First-principles data

Sn3Ge5S8 (Cm), Cm order with 38% unlike pairs by HSE (remark: doubtful: it includes the strain energy of another functional's geometry) -> total energy with respect to the Cm configuration with 25% unlike-atom pairs 0.616 meV/atom